transition-state theory on optB88-vdW//r2SCAN+rVV10 predicts that the reaction SiMe3(NMe2) → C5H14NSi* + H* (by C-H scission; SiMe3(NMe2) = (dimethylamino)trimethylsilane) on clean Mo(110) (1.12 nm² supercell, gas pressure 10 Pa) (remark: r2SCAN+rVV10 missed its lab check on sticking probabilities) has an Arrhenius activation energy at 250 °C, relative to the adsorbed state of 0.36 eV, a log10 k_fwd (k_fwd in s⁻¹, adsorbed reactant) at 250 °C of 8.5, a log10 of the back-reaction rate constant in s⁻¹ at 250 °C of 1.1 and a base-10 logarithm of the reactive sticking coefficient, 250 °C of -0.1.

RPBE//rev-vdW-DF2 predicts that the reaction Ni(dmap)2(g) + 2/3 Si3H8(g) → NiSi2(s) + CH3N(CH3)CH2C(CH3)O(g) + CH3CHCH2(g) + CH3NCH2(g) + 8/3 H2(g) + H2O(g) (dmap: 1-dimethylamino-2-propoxide) (remark: this method missed its lab check, putting depositions too far uphill) has a reaction energy from total electronic energies of -0.94 eV, a ΔrG at 200 °C, pi = 1 bar for every gas of -5.07 eV, a ΔrG at 300 °C, pi = 1 bar for every gas of -5.84 eV and a ΔrG at 400 °C, pi = 1 bar for every gas of -6.61 eV.

LAK on r2SCAN geometries gives an In atom (neighbours O at 2.14, 2.15, 2.16, 2.18, 2.39 and 2.46 Å; H at 2.13 Å; nearest metal Zn at 2.99 Å; 2.13 Å from the defect) at interstitial H (charge 0; as H on metal; nearest metals Zn at 1.7 Å, Zn at 1.9 Å, In at 2.1 Å, In at 2.7 Å and Zn at 3.1 Å) in amorphous In-Zn-O with In:Zn = 1:3 (remark: a learned potential made the glass; the structure isn't a minimum in HSE06; this form is never the stable one in HSE06) an integrated s spin density within the atom's PAW sphere of -0.004 electrons, a l = 1 projected spin population in the atom's PAW augmentation sphere of 0.003 electrons and a d component of the site-projected spin magnetisation (PAW sphere) of 0.007 electrons.

ωB97M-V//ωB97X-D3(BJ) gives Cl⁻ production by DEA to gas-phase Sn(GeH3)Cl3 with Sn(GeH3)Cl2 as the neutral fragment (remark: not checked against measurements) a thermodynamic energy threshold E_thr at 0 K of 0.10 eV.

r2SCAN+rVV10 gives zinc blende Al0.75Sc0.25N with Zn on 12.5% of the cation sites and compensating vacancies on 4.17% of the N sites (stress-free, one quasi-random Al30Sc12Zn6N46 cell) (remark: not checked against measurements) a total energy relative to the wurtzite structure of 71.1 meV per formula unit.

HSE06 on r2SCAN+rVV10 geometries gives polar orthorhombic (Pca21) ZrO2 with Gd on 6.25% of the cation sites, Ce on 3.12% of the cation sites and compensating vacancies on 1.56% of the O sites (stress-free, one quasi-random Zr29Gd2CeO63 cell) (remark: not checked against measurements; 4f levels left out) a calculated energy band gap (counting any defect levels) of 3.60 eV.

transition-state theory on optB88-vdW//r2SCAN+rVV10 predicts that the reaction RuO4 → RuO4 (which only trades O with the surface, and is left with no bond to it) on amorphous WO3 with 4.1 OH per nm² (a model of tungsten's native oxide) (1.46 nm² cell, gas at 10 Pa) (remark: r2SCAN+rVV10 missed its lab check on sticking probabilities; one patch of a glass that a learned potential made; the saddle covers only part of the step; the saddle may be that of another motion) has an Arrhenius activation energy at 250 °C, relative to the adsorbed state of 1.15 eV, a log10 k_fwd (k_fwd in s⁻¹, adsorbed reactant) at 250 °C of 0.5 and a log10(r_fwd / s⁻¹) per site at 250 °C, reverse reaction neglected of -5.4.

rev-vdW-DF2//r2SCAN+rVV10 gives the reaction [C4H7O2]* + MoO2Cl2 → Cl* + [C4H7O2]MoO2Cl* at a full inhibitor layer of butanoic acid (bound by nPrCOOH + OH* → C4H7O2* + H2O; 4.5 per nm²) on amorphous Al2O3 with 7.2 OH per nm² (1.11 nm² cell) (remark: not checked against measurements; in the adsorbed product the ligand only bridges to the surface; one patch of a glass that a learned potential made; the slab has a lower form) a reaction energy to the adsorbed products, relative to the separated reactants of 0.64 eV.

harmonic transition-state theory on rev-vdW-DF2 predicts that the reaction Ru(acac)2(CO)2* + O* → Ru(acac)2(CO)* + CO2* on Ru(10-15) (acac: acetylacetonate) (remark: this method missed its lab check on barriers; only an estimate, as no saddle converged) has a log10 of the forward rate coefficient in s⁻¹ per surface site at 200 °C, for unit coverages of the reactants of -2.6, a log10 of the forward rate coefficient in s⁻¹ per surface site at 300 °C, for unit coverages of the reactants of 0.4, a log10 of the forward rate coefficient in s⁻¹ per surface site at 400 °C, for unit coverages of the reactants of 2.5 and a log10 of the site-normalized backward rate constant in s⁻¹ at unit coverages, 300 °C of -14.3.

LAK + Boltzmann transport with a constant relaxation time predicts that D024 ZrPt3 in P63/mmc (r2SCAN structure) (remark: the same calculation in r2SCAN missed its lab check on Hall coefficients for a constant mean free path; a component's sign depends on the scattering that is assumed; so anisotropic that a polycrystal's value can lie far from the mean) has an ordinary Hall effect (OHE) coefficient in a weak a-axis magnetic field at 295 K (negative for electrons) of 18.8 ×10⁻¹⁰ m³/C, a normal Hall coefficient at 295 K in a weak magnetic field parallel to c (negative for n-type conduction) of 62.1 ×10⁻¹⁰ m³/C and a direction-averaged initial slope dρ_H/dB of the ordinary Hall resistivity at 295 K (negative if electron-like) of 33.2 ×10⁻¹⁰ m³/C.

PBE0-D3(BJ)//ωB97X-D3(BJ) predicts that the gas-phase dissociative electron attachment e⁻ + Ru(tBu-dad) → Ru⁻ + tBu-dad (tBu-dad: 1,4-di-tert-butyl-1,4-diazabutadiene) (remark: not checked against measurements; a ground state's spin is unsure; an atom's spin-orbit lowering may be too small) has a thermodynamic energy threshold E_thr at 0 K of 1.61 eV.

rev-vdW-DF2 gives Ta(NH2)Cp(CO)3 adsorbed on N-terminated ε-TaN(10-11) a minimum adsorbate–surface Ta–N distance of 2.25 Å, a nearest-neighbor distance from adsorbate Ta to surface Ta of 2.96 Å, a minimum adsorbate–surface C–N distance of 1.38 Å, a minimum adsorbate–surface C–Ta distance of 2.19 Å, a minimum adsorbate–surface O–Ta distance of 2.03 Å and a minimum adsorbate–surface N–Ta distance of 2.07 Å.

rev-vdW-DF2 predicts that O adsorbed on Al/Ni-terminated NiAl(110) (most favorable site of the most weakly adsorbed atom at a surface coverage of 5.7 O atoms per nm² (4 per supercell), the rest left on the surface) (remark: metastable, as a structure with another adatom moved lies lower) has a largest atomic displacement in the host lattice caused by all the cell's oxygen atoms together of 0.35 Å and an elastic energy stored in the cell's host lattice by all its oxygen atoms of 1.11 eV.

r2SCAN + T-matrix and Boltzmann transport predicts that Ca on Mg's site in MgO in Fm-3m (neutral, 1e20 defects/cm³) (remark: this method missed its lab check) has an average phonon-defect relaxation rate 1/τ at 2 THz, force-constant change only of 0.11 ns⁻¹, an average phonon-defect relaxation rate 1/τ at 3 THz, force-constant change only of 0.55 ns⁻¹, an average phonon-defect relaxation rate 1/τ at 4 THz, force-constant change only of 1.8 ns⁻¹, an average phonon-defect relaxation rate 1/τ at 6 THz, force-constant change only of 9.6 ns⁻¹, an average phonon-defect relaxation rate 1/τ at 8 THz, force-constant change only of 42 ns⁻¹ and an average phonon-defect relaxation rate 1/τ at 12 THz, force-constant change only of 130 ns⁻¹.

transition-state theory on HSE06-D3(BJ)//r2SCAN+rVV10 predicts that the reaction O-[C4H12NSi]* + Ru(EtCp)2 → O-Ru(EtCp)* + [C4H12NSi]EtCp (Ru(EtCp)2 = bis(ethylcyclopentadienyl)ruthenium) at a full inhibitor layer of bis(dimethylamino)dimethylsilane (bound by SiMe2(NMe2)2 + H* → SiC4H12N* + C2H7N; 1.7 per nm²) on amorphous HfO2 with 6.7 OH per 100 Å² of surface (1.19 nm² supercell, gas pressure 10 Pa) (remark: not checked against measurements; from a constrained structure, not a true saddle; one patch of a glass that a learned potential made; with estimated vibrations) has a log10 k_fwd (k_fwd in s⁻¹, adsorbed reactant) at 250 °C of -40.5.

HSE06 on r2SCAN geometries gives an O atom (bonded to 2 In and 2 Zn at 1.94 to 2.25 Å) in amorphous In-Ga-Zn-O (In:Ga:Zn = 2:1:2) (undefected host, quenched structure no. 2) (remark: such values missed their lab check; a learned potential made the glass) an oxygen-17 quadrupolar coupling C_Q of 1.91 MHz.

RPBE on rescaled r2SCAN geometries predicts that a free-standing 0.68 nm thick (110) film of Ir (iridium) in Fm-3m, No. 225 (slab of 5 atomic layers, ordered N adlayer (9.5 atoms/nm²) on the top surface, 300 K, transport along [1-10]) (remark: not checked against measurements; for the clean film: functionals differ widely on its moments) has a ballistic conductance ratio G/G_clean (same crystallographic direction) of 0.758.

r2SCAN gives the W_Si defect in NbSi2 (niobium disilicide) in P6_222, No. 180 (remark: not checked against measurements) a formation energy relative to the most stable W site in the extreme Nb-rich limit, where a native defect has zero formation energy of 0.00 eV, a formation energy relative to the most stable W site in the extreme Si-rich limit, where a native defect has zero formation energy of 6.63 eV and a defect formation energy relative to the lowest-energy W site, with chemical potentials halfway between their extremes of 3.23 eV.

r2SCAN-D4/SMD//B3LYP-D4 predicts that the aqueous reaction HF + H6N2O2Si2 (SMILES O[Si]1(O)N[SiH2]N1) → SiF(OH)2(NHSiH2NH2) (in pure water, 1 M undissociated molecules, continuum solvation only) (remark: checked against only a few measurements; the continuum hydrates HF too weakly) has a Gibbs free energy change for the reaction at 25 °C of -137.2 kJ/mol.

BEEF-vdW on rescaled rev-vdW-DF2 geometries gives the CsCl-type RuSi(110) slab with one Al-for-Ru substitution 2.2 Å below its Ru/Si-terminated surface (remark: the same calculation in rev-vdW-DF2 missed its lab check on pure metals) a substitution energy E_sub (Al on the Ru site, elemental solid reference states) of 1.63 eV and an energy of segregation from the corresponding site 4.2 Å deep to this site (negative if favorable) of -0.72 eV.

scalar-relativistic MP2 predicts that a two-atom system of uncharged N and Lu in free space (zero of energy at infinitely separated atoms, lowest electronic state obtained) (remark: not checked against measurements; less sure, as one determinant describes the pair poorly) has a pair interaction energy at an interatomic distance of 1 Å of 39.65 eV, a pair interaction energy at an interatomic distance of 1.1 Å of 21.63 eV, a pair interaction energy at an interatomic distance of 1.2 Å of 11.08 eV and a pair interaction energy at an interatomic distance of 1.4 Å of 0.686 eV.

HSE06 gives a near-interface Si dangling bond (three Si–C back bonds) in polar-face 4H-SiC/SiO2 after O addition (0.8 Å into the 4H-SiC from its (0001) silicon-face interface with SiO2 (interface 1)) (remark: one site in one model; shallow levels aren't counted; a lower structure may be missing; the passivant also bonds to other atoms; the defect moves or rebonds away from this site) a q(EF = E_VBM), 4H-SiC of 1 e and a q at EF = E_CBM (4H-SiC) of -1 e.

r2SCAN+rVV10 gives one Al atom on free-standing monolayer 1H-WS2 with one S vacancy in the upper face (where it lands from above) (remark: this method missed its lab check) a height above the mid-plane of the sheet of 2.02 Å.

r2SCAN ΔSCF on r2SCAN+rVV10 geometries gives a surface Ru atom (bonded to 6 Al and 4 Ru, and to S of the adsorbate; 0.1 Å above the adsorbate-free surface's top heavy atom; one of 2 alike) beside intact adsorbed H2S on bare RuAl(110) (coverage 1.00 per nm²) (remark: its lab check passed, but had no case like this; at best metastable, as a reacted form is lower) a Ru 3d5/2 core-level shift with respect to the substrate line of 0.18 eV, an initial-state contribution to the Ru 3d5/2 core-level shift relative to the substrate peak of 0.25 eV and a final-state relaxation term in BE(Ru 3d5/2) − BE(substrate Ru 3d5/2) of -0.07 eV.

PBE0-D3(BJ)//ωB97X-D3(BJ) gives the product complex of the gas-phase protolysis Mo(CH2CHCH2)Cp(CO)2 + HCl → Mo(CH2CHCH2)Cl(CO)2 + CpH (singlet) (remark: not checked against measurements) a H_rel (298 K, separated reactants as zero) of 26.8 kJ/mol.

B2GP-PLYP-D3(BJ)//ωB97X-D3(BJ) predicts that the gas-phase dissociative electron attachment e⁻ + SiMe3(NEtMe) → SiMe3⁻ + NEtMe (remark: not checked against measurements) has a thermodynamic energy threshold E_thr at 0 K of 3.24 eV.

harmonic transition-state theory on optB88-vdW//rev-vdW-DF2 gives dissociation of adsorbed cyclo[C(CCH3)CCHCHCH] into cyclo[C(CCH2)CCHCHCH]* and H* on Ni/Si-terminated NiSi(111) (remark: the same calculation in rev-vdW-DF2 missed its lab check on barriers) a log10(kf/s⁻¹) at 200 °C of 2.7, a log10(kf/s⁻¹) at 300 °C of 4.3, a log10(kf/s⁻¹) at 400 °C of 5.5 and a log10 of the site-normalized backward rate constant in s⁻¹ at unit coverages, 300 °C of 3.5.

HISS gives an N vacancy near the interface of Si3N4 on the polar faces of Al0.25Ga0.75N (1.2 Å into the amorphous Si3N4 from interface 1, the metal face, (0001), of Al0.25Ga0.75N against Si3N4, at a site bonded to 1 Ga + 2 Si) (remark: one site in one model; the glass itself may hold the carrier; the same calculation in HSE06 missed its lab check) a (0/-1) charge transition level above the VBM of Al0.25Ga0.75N of 3.63 eV.

PBEsol predicts that the band of the bend of SiH bonded to three Si (mixed with the bend of SiH bonded to Ge and two Si; 4 modes per cell) at the reacting site after the step Cl* + H* → HCl(g) (at two bonded surface atoms (Si-Cl and Ge-H)) on Si(110) with adsorbed H covering the rest of the surface (cell covering 1.3 square nanometres) (remark: the product may have lower forms) has an intensity-weighted band center in the harmonic approximation of 588 cm-1.

HSE06 on r2SCAN geometries gives a Zn atom (bonded to 5 O; 3.49 Å from the defect) at interstitial H (charge -1; as H on metal; nearest metals Zn at 1.7 Å, In at 1.9 Å, In at 2.6 Å, Zn at 2.7 Å and In at 3.0 Å) in amorphous In-Ga-Zn-O (In:Ga:Zn = 2:1:1) (remark: such values missed their lab check; a learned potential made the glass; usually not the lowest form at this charge) a C_Q (e²qQ/h) of ⁶⁷Zn of -20.4 MHz.

HSE06-D3(BJ)//r2SCAN+rVV10 predicts that the reaction BH3(g) → BH2* + H* (dissociative adsorption; BH2 goes to the Ge atom and H to the Si atom) at the two atoms of one dimer (bare Si and bare Ge) on clean Si(001)-2×1 (2.36 nm² cell) (remark: not checked against measurements; other bonds change too) has a reaction energy relative to the separated reactants of -1.89 eV.

LC-ωPBE-D3(BJ)/SMD//B3LYP-D4 with no outer waters predicts that the aqueous conversion of [Sr(C2H4O7P2)(H2O)5]²⁻ (distorted square antiprismatic, singlet, ligand bound by 1 alcohol OH and 2 phosphoryl O, protonated at coordinated alcohol O) to [Sr(C2H5O7P2)(OH)(H2O)6]²⁻ (square antiprismatic, singlet, ligand bound by 1 phosphoryl O, protonated at alcohol O and phosphoryl O) (balanced by liquid water; ligand, in any protonation state: 1-hydroxyethane-1,1-diphosphonate) (remark: not checked against measurements) has a ΔG°(25 °C) of 49.4 kJ/mol.